Calculated properties

[HSE06 ΔSCF] SiO2 on Si0.75Ge0.25(001) biaxially strained to the Si lattice constant, Si atom (bonded to 1 H at 1.48 Å, 2 O at 1.64 to 1.65 Å and 1 Si at 2.31 Å; bonded to the added H; 0.2 Å into the Si0.75Ge0.25 from the interface) at interstitial H (charge 0; spin moment 1 μB; 0.6 Å into the amorphous SiO2 from the interface) in a stack (remark: atoms' shifts narrowly missed their lab check; one small model of the interface; the alloy is an ordered stand-in; the mean of any spin-split line; includes a wider rearrangement of the stack; the frozen core made Si's shifts 12% too large in test molecules): Si 2p core-level shift (CLS) from the mean binding energy inside the Si0.75Ge0.25 in the absence of the defect = 1.91 eV
[HSE06 ΔSCF] GaN(1-100) with an overlayer of SiO2, Si atom (bonded to 3 O at 1.57 to 1.85 Å and 1 N at 1.79 Å; 2.2 Å from the defect's centre; 0.7 Å into the amorphous SiO2 from the interface) at an O vacancy (charge +2; 1.4 Å into the amorphous SiO2 from the interface) in a stack (remark: atoms' shifts narrowly missed their lab check; one small model of the interface; the frozen core made Si's shifts 12% too large in test molecules; not converged with the cell's size): ΔBE (Si 2p, same atom, with defect minus without) = 2.08 eV